crystal	case	method	remark	result
bare W(110) slab	MoOF4 adsorbed on a full inhibitor layer of butanethiol (bound by BuSH → C4H9S* + ½ H2; 6.1 per nm²), 1.48 nm² supercell	transition-state theory on r²SCAN+rVV10	not checked against measurements; the adsorbed precursor is ionized, so this holds only at about one per cell; with estimated vibrations	Arrhenius activation energy of molecular desorption at 400 °C 1.13 eV; log10(ν_des / s⁻¹) for desorption of the intact molecule at 400 °C 15.9; decadic logarithm of the molecular desorption rate constant in s⁻¹ at 250 °C 5.0; decadic logarithm of the molecular desorption rate constant in s⁻¹ at 400 °C 7.4; decadic logarithm of the molecular desorption rate constant in s⁻¹ at 550 °C 9.0
bare Ru(0001) slab	reaction [C5H7O2]* + HfCp2Me2 → Me* + [C5H7O2]Hf(C5H5)2Me* (HfCp2Me2 = bis(cyclopentadienyl)dimethylhafnium) at a full inhibitor layer of acetylacetone (enol) (bound by Hacac → C5H7O2* + ½ H2; 2.5 per nm²), at a gas pressure of 10 Pa, in a 1.57 nm² simulation cell	transition-state theory on r²SCAN+rVV10	not checked against measurements; other bonds change too; with estimated vibrations	log10 of net reaction events per site per second at 150 °C, disregarding competing reactions -1.8; log10 of net reaction events per site per second at 250 °C, disregarding competing reactions -2.1; log10 of net reaction events per site per second at 350 °C, disregarding competing reactions -2.4
clean TiN(100)	Mo(CO)6 adsorbed on a full inhibitor layer of ethanethiol (bound by EtSH → C2H5S* + ½ H2; 5.0 per nm²), at a gas pressure of 10 Pa, in a 1.78 nm² simulation cell	transition-state theory on r²SCAN+rVV10	not checked against measurements; its electronic state is in doubt; with estimated vibrations	log10 θ_mol,eq (fractional, non-reactive) at 250 °C -9.4
OH-terminated amorphous SiO2 (4.1 OH nm⁻²)	reaction CoCp(CO)2 → Co(C5H5)(CO)* + CO (CoCp(CO)2 = dicarbonyl(cyclopentadienyl)cobalt) at a full inhibitor layer of acetic acid (bound by AcOH + OH* → C2H3O2* + H2O; 3.4 per nm²), 1.45 nm² supercell	HSE06-D3(BJ)//r²SCAN+rVV10	not checked against measurements; from a constrained structure, not a true saddle; one patch of a glass that a learned potential made; the slab has a lower form	TS energy relative to separated reactants 1.53 eV; transition-state energy relative to the adsorbed state 2.19 eV; ΔETS = ETS(with inhibitor) − ETS(without inhibitor), best site on each surface 0.43 eV